DFT results

Task: estimate the r²SCAN with HSE06 band edges result for a nitrogen substitutional on oxygen in monoclinic MgBa2Si2O7 (site 4e at 0 0.33 0.25).
Answer: PL band width W(300 K) for electron capture by the 0 state 0.78 eV

Task: estimate the r²SCAN+rVV10 with HSE06 band edges result for a neodymium substitutional on cadmium in trigonal Cd2SeS (space group P3m1) (site 1a at 0 0 0, in the growth that favours it most).
Answer: formation energy (charge +1, Fermi level at VBM) -0.43 eV and formation energy (charge 0, Fermi level at VBM) 1.28 eV

Q: What does HSE06 give for the (001) surface of triclinic Mo4SrBa3O16 (space group P1) (top layer Ba, then O and O, from the bulk band edges)?
A: The E_vac − E_CBM is 1.06 eV.

Q: What does r²SCAN give for a scandium substitutional on hafnium paired with a scandium substitutional on hafnium in orthorhombic HfO2 (space group Pca21)?
A: The metastable (0/1-) charge transition level above the VBM is 0.54 eV and the metastable (1-/2-) charge transition level above the VBM is 0.38 eV.

Q: What does r²SCAN+rVV10 with HSE06 band edges give for a tellurium interstitial in tetragonal BeCdTe2 (space group I-42d)?
A: The (2+/1+) charge transition level above the VBM is 0.05 eV, the (2+/1+) charge transition level below the CBM is 2.68 eV, the (1+/0) charge transition level above the VBM is 0.39 eV, the (1+/0) charge transition level below the CBM is 2.34 eV, the (0/1-) charge transition level above the VBM is 2.35 eV and the (0/1-) charge transition level below the CBM is 0.39 eV.

Task: estimate the r²SCAN with HSE06 band edges result for interstitial O in Ca11Al14O32 (space group C2).
Answer: N_unpaired (q = +1) 1, N_unpaired (q = 0) 0.00, N_unpaired (q = -1) 1 and N_unpaired (q = -2) 0.00

Task: estimate the HSE06 result for a carbon substitutional on oxygen in tetragonal Pd2La2O5 (space group P42/m) (site 8k at 0.2 0.59 0.24).
Answer: (2+/1+) charge transition level above the VBM 1.05 eV, (2+/1+) charge transition level below the CBM 1.82 eV, (1+/0) charge transition level above the VBM 1.17 eV, (1+/0) charge transition level below the CBM 1.70 eV, (0/1-) charge transition level above the VBM 1.91 eV and (0/1-) charge transition level below the CBM 0.96 eV

Q: What does r²SCAN with HSE06 band edges give for a lithium substitutional on strontium in monoclinic SrSiN2 (space group P21/c) (in the growth that favours it most) (remark: further charges may be stable)?
A: The formation energy with the Fermi level at midgap is 0.93 eV.